When the band of the bend of NH bonded to two Si (mixed with the wag of NH2 bonded to Si; the lower in wavenumber of 2 such; one mode per cell) at the reacting site after the step N-H* + MoCl5 → N-MoCl4* + HCl on β-Si3N4(0001) with 6.0 NH2 and 6.0 NH per nm² (1.5 nm² cell) is calculated with r²SCAN+rVV10 (remark: the product may have lower forms; less sure, as it couples to atoms that were held), the share of the named motion in the band is 55 %.
When the band of the rock of CH3 bonded to C (mixed with the antisymmetric N-C stretch of CH3 bonded to N; the highest in wavenumber of 4 such; one mode per cell) at the reacting site after the step O-H* + Mo(NtBu)2(NMe2)2 → O-Mo(NtBu)2(NMe2)* + HNMe2 on (101)-oriented alpha-cristobalite SiO2 with 4.9 Q3 Si-OH surface sites per nm² (cell covering 1.6 square nanometres) is calculated with r²SCAN+rVV10 (remark: the product may have lower forms), the share of the named motion in the band is 33 %.
When the band of the rock of CH3 bonded to N (the highest in wavenumber of 3 such; one mode per cell) at the reacting site after the step Ge-H* + SiMe3(NMe2) → Ge-NMe2* + SiHMe3 on Ge(100)-(2×1), with one H on each dimer atom (1.3 nm² cell) is calculated with r²SCAN+rVV10 (remark: the product may have lower forms), the share of the named motion in the band is 72 %.
When the band of the bend of OH bonded to Hf (mixed with the bend of OH bonded to two Hf; the lower in wavenumber of 2 such; one mode per cell) at the reacting site after the step O-H* + HfI4 → O-HfI3* + HI on hydroxylated m-HfO2(-111) surface (OH coverage: 2.3 nm⁻² terminal, 2.3 nm⁻² bridging) (cell covering 1.3 square nanometres) is calculated with r²SCAN+rVV10 (remark: the product may have lower forms), the share of the named motion in the band is 63 %.